formula	symmetry	theory	principal EFG component Vzz at the Cu site [×10²¹ V/m²]	Cu NQCC (absolute value) [MHz]	highest nuclear quadrupole resonance frequency of copper [MHz]	(Vxx − Vyy)/Vzz at the Al site
Zr₃Pt₂CuAl₃	P6̄2m, no. 189	r2SCAN meta-GGA	0.17	0.883	0.441	0.09